{"formula": "the reaction Rh(acac)3* → Rh(acac)2* + acac* on Rh(111) precovered with 0.6 acac per nm²", "case": "1.57 nm² cell, acac: acetylacetonate", "xc": "RPBE//rev-vdW-DF2", "remark": "any barrier to entering the layer is left out; an earlier saddle may be higher", "apparent activation barrier, referenced to the gas-phase reactant [eV]": 3.50}
{"formula": "α-cristobalite SiO2(101) with 4.9 Si-CH3 per nm²", "case": "etch step (*O)3Si(CH3) + HF(g) + H2O(g) → (*O)2SiF(CH3) + *OH + H2O(g) (HF breaking the Si-O back bond, with H2O as the proton's relay), 1.63 nm² cell", "xc": "rev-vdW-DF2//r2SCAN+rVV10", "remark": "not checked against measurements; a better way to the gas may need less", "E_des of the gaseous product [eV]": 0.14}
{"formula": "(01-12) surface of InF3", "case": "ligand transfer F* + B(CH3)3 → CH3* + BF(CH3)2, which hands CH3 to a top In atom (originally bonded to 6 F), surface area of 1.17 nm² per cell", "xc": "ωB97M-V//r2SCAN+rVV10", "remark": "not checked against measurements", "most strongly bound state energy found, relative to the isolated reactants [eV]": -1.10, "ΔEr from the lowest-energy bound state found to the separated products [eV]": 1.10}
{"formula": "substitutional CO on the S site in freestanding single-layer 1T-SnS2", "xc": "dielectric-dependent range-separated hybrid r2SCAN", "remark": "such values missed their lab check", "donor level (+1/0) above Ev [eV]": 1.83, "donor level (+1/0) below Ec [eV]": 1.75, "CTL (+1/0) w.r.t. vacuum [eV]": -6.19, "acceptor level (0/−1) above Ev [eV]": 3.09, "acceptor level (0/−1) below Ec [eV]": 0.49, "CTL (0/-1) w.r.t. vacuum [eV]": -4.93}